DFT results

Within HSE06 + Boltzmann transport with a constant mean free path, HfRuSb (F-43m) (r2SCAN structure) (remark: not checked against measurements) is found to have a three-axis-averaged transverse orbital Δρ/ρ(0) at Bℓ = 100 T nm (ℓ the mean free path) of 0.48 %, a three-axis-averaged transverse orbital Δρ/ρ(0) at Bℓ = 1000 T nm (ℓ the mean free path) of 19 %, a longitudinal orbital magnetoresistance Δρ/ρ at Bℓ = 100 T nm, averaged over three axes of 0.38 % and a longitudinal orbital magnetoresistance Δρ/ρ at Bℓ = 1000 T nm, averaged over three axes of 15 %.
Within r²SCAN + spin-orbit coupling + Boltzmann transport with a constant mean free path, orthorhombic zirconium platinum silicide ZrPtSi (#62) (r2SCAN structure, axes b < a < c) (remark: not checked against measurements; its Fermi surface is small, so slight doping could change this greatly) is found to have a three-axis-averaged transverse orbital Δρ/ρ(0) at Bℓ = 100 T nm (ℓ the mean free path) of 5.0 %, a three-axis-averaged transverse orbital Δρ/ρ(0) at Bℓ = 1000 T nm (ℓ the mean free path) of 160 %, a longitudinal orbital magnetoresistance Δρ/ρ at Bℓ = 100 T nm, averaged over three axes of 0.85 % and a longitudinal orbital magnetoresistance Δρ/ρ at Bℓ = 1000 T nm, averaged over three axes of 11 %.
tetragonal Li-Ag compound LiAg (#141) (r2SCAN structure) was studied in PBEsol + Boltzmann transport with a constant mean free path (remark: not checked against measurements; the lattice has imaginary phonons at 295 K in one or more functionals), where its three-axis-averaged transverse orbital Δρ/ρ(0) at Bℓ = 100 T nm (ℓ the mean free path) equals 0.90 %, its three-axis-averaged transverse orbital Δρ/ρ(0) at Bℓ = 1000 T nm (ℓ the mean free path) equals 25 %, its longitudinal orbital magnetoresistance Δρ/ρ at Bℓ = 100 T nm, averaged over three axes equals 0.48 % and its longitudinal orbital magnetoresistance Δρ/ρ at Bℓ = 1000 T nm, averaged over three axes equals 16 %.
Within LAK + Boltzmann transport with a constant mean free path, orthorhombic Ca-In compound Ca2In (#62) (r2SCAN structure, axes b < a < c) (remark: not checked against measurements) is found to have a three-axis-averaged transverse orbital Δρ/ρ(0) at Bℓ = 100 T nm (ℓ the mean free path) of 3.5 %, a three-axis-averaged transverse orbital Δρ/ρ(0) at Bℓ = 1000 T nm (ℓ the mean free path) of 94 %, a longitudinal orbital magnetoresistance Δρ/ρ at Bℓ = 100 T nm, averaged over three axes of 1.5 % and a longitudinal orbital magnetoresistance Δρ/ρ at Bℓ = 1000 T nm, averaged over three axes of 24 %.